Computed values

| formula | space group | system | functional | calculated gap between filled and empty levels [eV] |
|---|---|---|---|---|
| SnGe12Si3 | P3m1 | Sb substituting for Si (site 2 of 3), 1 in 9 | HSE06 | 0.000 |